First-principles data

Calculations on the (001) surface of BaLa2SnO6 (P21/c) (4.4 Å film) with HISS yield an ionization energy of 4.6 eV. With GGA-PBEsol, we obtain for the (11-20) surface plane of indium cadmium titanium chloride InCdTiCl6 (P312) (13.2 Å thin film) an ionization energy of 4.7 eV. With vdW-DF-cx, we obtain for the (0 1 0) surface plane of sodium zirconium selenide Na2ZrSe3 (C2/m) (17.9 Å thin film) an ionization energy of 5.5 eV. With HSE, we obtain for a sheet of In2PbF4 an ionization energy of 5.7 eV. Calculations on the (11-20) surface plane of magnesium nitride Mg3N2 (R-3c) (10.8 Å thin film) with HSE yield an ionization energy of 3.3 eV. With r²SCAN, we obtain for the (11-20) surface of Zn4SSe2Te (R3m) (8.0 Å film) an ionization energy of 5.8 eV. With SG4, we obtain for the (10-10) surface of Ca2PbBr6 (P-31m) (18.9 Å film) an ionization energy of 6.2 eV. Calculations on the (0 0 1) surface plane of lutetium bismuth oxide LuBiO4 (P2/c) (10.8 Å thin film) with GGA-PBEsol yield an ionization energy of 7.4 eV. Calculations on the (10-11) surface plane of magnesium beryllium nitride MgBe2N2 (P-3m1) (9.1 Å thin film) with r2SCAN+D3(BJ)-ATM yield an ionization energy of 4.2 eV. Calculations on an atomically thin sheet of Sb6S4Se2Te3 (Cm) (2-layer slab) with r2SCAN+rVV10 (remark: doubtful) yield an ionization energy of 4.8 eV. Calculations on an atomically thin sheet of ZrSe2I2 (C2/m) (3-layer slab) with HSE06+D3 yield an ionization energy of 6.3 eV. With GGA-PBEsol, we obtain for a neutral Br vacancy (V_Br) (next to 3 Ca) in a sheet of calcium manganese bromide Ca2MnBr6 (cell size N_atoms = 27) (remark: doubtful) an ionization energy of 3.7 eV. Calculations on trirutile ZnTa2O6(0 0 1) (18.3 Å thin film) with HSE yield an ionization energy of 8.2 eV. Calculations on SrPSe3(1 0 0) (P2_1/c) (11.5 Å thin film) with vdW-DF3-opt1 yield an ionization energy of 5.5 eV. With GGA-PBEsol, we obtain for the (0 0 1) surface plane of manganese titanium fluoride MnTiF6 (Fm-3m) (7.9 Å thin film) an ionization energy of 6.5 eV. Calculations on ordered In0.6Ga0.4As0.8Sb0.2(0 1 0) (Cm) (8.5 Å thin film) with vdW-DF3-opt2 yield an ionization energy of 5.0 eV.